DFT results

Crystal; Space group; Functional; Absorption of a small sphere in water (400 to 700 nm) [μm²/μm³]; Absorption of a small sphere in water (700 to 1350 nm) [μm²/μm³]
hexagonal Al5Ba3; P6_3/mmc; r2SCAN meta-GGA; 15; 5.7
RuRh2Pt; I-4m2; r2SCAN meta-GGA; 6.4; 1.5
monoclinic Bi5Sc6Te; C2/m; r2SCAN+rVV10; 12; 4.7
Ba2BiPtO6; Fm-3m; r2SCAN meta-GGA; 12; 18